Calculated properties

| compound | symmetry | system | method | result |
|---|---|---|---|---|
| ordered GaP₀.₄Sb₀.₆ | Imm2, no. 44 | (010)-oriented surface, slab thickness = 10.3 Å | HSE06 hybrid DFT | average nearest-neighbor distance 2.459 Å; geometric slab thickness excluding atomic radii 8.833 Å; minimum nearest-neighbour distance 2.350 Å |
| SrPtIn | P2₁3, no. 198 | (001)-oriented surface, slab thickness = 14.0 Å | r2SCAN meta-GGA | average nearest-neighbor distance 2.775 Å; geometric slab thickness excluding atomic radii 12.77 Å; minimum nearest-neighbour distance 2.583 Å |
| RbSbO₂ | C2/c, no. 15 | (001)-oriented surface, slab thickness = 9.3 Å | HSE06 hybrid DFT | average nearest-neighbor distance 2.155 Å; geometric slab thickness excluding atomic radii 7.391 Å; minimum nearest-neighbour distance 1.874 Å |
| Co3Ni | R-3m | (11-20) surface, 7.3 Å film | r2SCAN meta-GGA | average nearest-neighbor distance 2.349 Å; geometric slab thickness excluding atomic radii 5.949 Å; minimum nearest-neighbour distance 2.331 Å |
| Sc₄Ru₃Ga | R3̄m, no. 166 | (101̄0)-oriented surface, slab thickness = 6.5 Å | r2SCAN meta-GGA | average nearest-neighbor distance 2.632 Å; geometric slab thickness excluding atomic radii 5.348 Å; minimum nearest-neighbour distance 2.379 Å |
| Ti3W | Cmcm | (001) surface, 8.8 Å film | r2SCAN meta-GGA | average nearest-neighbor distance 2.607 Å; geometric slab thickness excluding atomic radii 6.641 Å; minimum nearest-neighbour distance 2.586 Å |
| Mg4CuZn | - | (100) film, about 13 Å thick, with Ca for the outermost Mg | DFT (PBEsol) | average nearest-neighbor distance 2.696 Å; vertical height h between the lowest and highest atoms 13.13 Å; nearest-neighbor distance between a substituted site and the rest of the film 2.837 Å |
| PtTeCl₂ | P1̄, no. 2 | sheet, 1L | r2SCAN+rVV10 | average nearest-neighbor distance 2.444 Å; vertical height h between the lowest and highest atoms 6.444 Å; lattice parameter a 3.985 Å; cell parameter along the b axis 6.717 Å |
| ordered Hg₀.₂Zn₀.₈Te | Imm2, no. 44 | (010)-oriented surface, slab thickness = 10.9 Å | HSE06 hybrid DFT | average nearest-neighbor distance 2.637 Å; geometric slab thickness excluding atomic radii 9.101 Å; minimum nearest-neighbour distance 2.594 Å |
| CoPt₂Al₄ | R3̄m, no. 166 | (0001)-oriented surface, slab thickness = 13.5 Å | r2SCAN meta-GGA | average nearest-neighbor distance 2.518 Å; geometric slab thickness excluding atomic radii 11.70 Å; minimum nearest-neighbour distance 2.499 Å |
| GaAl₂N₃ | I4̄m2, no. 119 | (100)-oriented surface, slab thickness = 7.8 Å | HSE06 hybrid DFT | average nearest-neighbor distance 1.852 Å; geometric slab thickness excluding atomic radii 6.303 Å; minimum nearest-neighbour distance 1.778 Å |
| anatase HfO2 | I41/amd | (110) surface, 7.0 Å film | r2SCAN meta-GGA | average nearest-neighbor distance 1.978 Å; geometric slab thickness excluding atomic radii 5.823 Å; minimum nearest-neighbour distance 1.921 Å |
| YSeF | P63/mmc | (11-20) surface, 9.9 Å film | HSE06 hybrid DFT | average nearest-neighbor distance 2.402 Å; geometric slab thickness excluding atomic radii 10.29 Å; minimum nearest-neighbour distance 1.978 Å |
| KScSe₂ | R3̄m, no. 166 | (112̄0)-oriented surface, slab thickness = 7.9 Å | HSE06 hybrid DFT | average nearest-neighbor distance 2.767 Å; geometric slab thickness excluding atomic radii 6.658 Å; minimum nearest-neighbour distance 2.552 Å |
| Sc₄WRu₅ | P4/mmm, no. 123 | (110)-oriented surface, slab thickness = 8.9 Å | r2SCAN meta-GGA | average nearest-neighbor distance 2.648 Å; geometric slab thickness excluding atomic radii 6.976 Å; minimum nearest-neighbour distance 2.476 Å |
| AlB2-type tantalum diboride | P6/mmm, no. 191 | (101̄1)-oriented surface, slab thickness = 4.1 Å | r2SCAN meta-GGA | average nearest-neighbor distance 1.910 Å; geometric slab thickness excluding atomic radii 2.689 Å; minimum nearest-neighbour distance 1.699 Å |
| Ni₃CuAl₂ | P4/mmm, no. 123 | (110)-oriented surface, slab thickness = 6.1 Å | r2SCAN meta-GGA | average nearest-neighbor distance 2.396 Å; geometric slab thickness excluding atomic radii 4.285 Å; minimum nearest-neighbour distance 2.338 Å |
| CaScCu2Ge2 | P-3m1 | (11-20) surface, 4.2 Å film | r2SCAN meta-GGA | average nearest-neighbor distance 2.552 Å; geometric slab thickness excluding atomic radii 2.257 Å; minimum nearest-neighbour distance 2.452 Å |
| YTaN₂ | Pnma, no. 62 | (010)-oriented surface, slab thickness = 4.8 Å | r2SCAN meta-GGA | average nearest-neighbor distance 2.049 Å; geometric slab thickness excluding atomic radii 3.311 Å; minimum nearest-neighbour distance 1.924 Å |
| Y2RhAl4Ge2 | I4/mmm | (100) surface, 6.2 Å film | r2SCAN meta-GGA | average nearest-neighbor distance 2.636 Å; geometric slab thickness excluding atomic radii 4.332 Å; minimum nearest-neighbour distance 2.417 Å |
| HfNbPd | - | (100) film, roughly 8 angstroms thick, using the ordered phase's crystallographic axes, outermost palladium atoms replaced by platinum | DFT (PBEsol) | average nearest-neighbor distance 2.650 Å; vertical height h between the lowest and highest atoms 6.672 Å; nearest-neighbor distance between a substituted site and the rest of the film 2.660 Å |
| CaMgLaAg | P4mm, no. 99 | (110)-oriented surface, slab thickness = 5.3 Å | r2SCAN meta-GGA | average nearest-neighbor distance 3.100 Å; geometric slab thickness excluding atomic radii 2.983 Å; minimum nearest-neighbour distance 3.046 Å |
| Y₄ScAu₅ | P4/mmm, no. 123 | (110)-oriented surface, slab thickness = 9.9 Å | r2SCAN meta-GGA | average nearest-neighbor distance 2.917 Å; geometric slab thickness excluding atomic radii 7.777 Å; minimum nearest-neighbour distance 2.788 Å |
| SrRhBi | P2₁/m, no. 11 | (010)-oriented surface, slab thickness = 9.0 Å | r2SCAN meta-GGA | average nearest-neighbor distance 2.747 Å; geometric slab thickness excluding atomic radii 7.402 Å; minimum nearest-neighbour distance 2.608 Å |